Simulation summary

Task: estimate the RPBE on r²SCAN+rVV10 geometries result for a shorted FeCAP made of (001)-oriented Pca21 Hf<sub>0.5</sub>Zr<sub>0.5</sub>O<sub>2</sub> and (111)-oriented, tantalum-terminated TaN electrodes (8 cation planes thick, ordered alloy, rock-salt TaN strained to fit the film, abrupt single-domain model, polarization counted from cubic fluorite, with 1/2 H added for each outermost cation at its top interface, polarized toward the top interface) (remark: not checked against measurements; an electrode reconstructed; an electrode reconstructed in the reference capacitor; includes any change in the interface's reconstruction).
Answer: change in total energy upon H addition to the stoichiometric interface, vs. H<sub>2</sub> at 0 K, uncorrected -0.77 eV per H added

Task: estimate the r²SCAN+rVV10 result for a shorted FeCAP made of (001)-oriented Pca21 ZrO<sub>2</sub> and (111)-oriented, titanium-terminated TiN electrodes (8 cation planes thick, rock-salt TiN strained to fit the film, abrupt single-domain model, polarization counted from cubic fluorite, with 1/2 H added for each outermost cation at its top interface, polarized toward the top interface) (remark: not checked against measurements; includes any change in the interface's reconstruction).
Answer: change in total energy upon H addition to the stoichiometric interface, vs. H<sub>2</sub> at 0 K, uncorrected -0.93 eV per H added

Q: What does PBEsol with a finer k-mesh on r²SCAN+rVV10 geometries give for a shorted capacitor of polar (Pca21) ZrO2 (001) between W(110) electrodes (8 cation planes thick, bcc W strained to fit the film, abrupt single-domain model, polarization counted from cubic fluorite, with 1/2 H added for each outermost cation at its top interface, polarized toward the top interface) (remark: not checked against measurements; includes any change in the interface's reconstruction)?
A: The change in total energy upon H addition to the stoichiometric interface, vs. H<sub>2</sub> at 0 K, uncorrected is -0.71 eV per H added.